Calculated properties

Compound, Symmetry, System, Method, Remark, Result
CoAuSn2, "P-3m1, #164", -, DFT (r2SCAN), -, ρ 10.62 g/cm3; mean nearest-neighbour distance 2.618 angstrom; length of lattice vector a 4.090 angstrom; lattice parameter c 5.328 angstrom; avg. NN distance at the Au site (8 neighbors) 2.792 angstrom
NiCo2Ga3, P4/mmm, -, DFT (PBEsol), -, V/N 12 Å^3/atom
Zr8Cu2FeNi, "P422, #89", +3.6% shear strain between [001] and [110], hybrid DFT (HSE06), -, calculated bandgap 0.0 eV
Ti2Zr2Se7Te, "Pm, #6", -, r2SCAN+D3(BJ), -, avg. NN distance at the Ti site (6 neighbors) 2.611 angstrom
Na2HCl, "P4/mmm, #123", -, SCAN, -, calculated lowest direct bandgap 4.510 eV
KNaSr2Cl6, "R3, #146", +1.5% uniaxial strain along [11-20], hybrid DFT (HSE06), doubtful, directional harmonic mean hole mass ⟨1/mh*⟩⁻¹ 1.672 m0
Sn7Te, "Fm-3m, #225", -, MACE-MPA-0 (machine-learned potential), -, V/N 28 Å^3/atom
infinite-layer SrCuO2, -, -, r2SCAN+rVV10, -, density of states within about 0.2 eV of the Fermi energy 0.174 states/eV per atom; average Fermi velocity 6.909 10⁵ m/s